Calculated properties

Q: What does r²SCAN+rVV10 give for C8H12N6O3 [P-1]?
A: The shortest H–O bond length is 0.98 Å, the shortest H–N bond length is 1.01 Å, the shortest C–H bond length is 1.08 Å, the shortest C–O bond length is 1.27 Å and the shortest C–N bond length is 1.30 Å.